Calculated properties

## HfTeSe (P3m1)
r2SCAN+D4 results
remark: without spin-orbit coupling
calculated energy band gap: 0.11 eV

## Na4Ge2Te5 (P-1)
r2SCAN results
calculated energy band gap: 1.36 eV